Computed values

hydroxylated monoclinic HfO2(-111) surface (2.3 terminal OH/nm², 2.3 bridging OH/nm²), surface Hf atom (bonded to 6 O, and to O of the adsorbate; 1.5 Å below the adsorbate-free surface's top heavy atom) beside intact adsorbed Hf(MeCp)2Me(OMe), adsorbed at an areal density of 0.76/nm²
functional: PBEsol ΔSCF on r2SCAN+rVV10 geometries
remark: its lab check passed, but had no case like this; less sure for a transition metal in a compound
ΔEB(Hf 4f7/2) relative to the substrate line: 0.07 eV